Computed values

compound & functional & remark & thermodynamic threshold (T = 0 K) [eV] \\
\hline
gas-phase dissociative electron attachment e⁻ + YHEt2 → YEt2⁻ (rearranged) + H & PBE0-D3(BJ)//ωB97X-D3(BJ) & not checked against measurements & 2.27 \\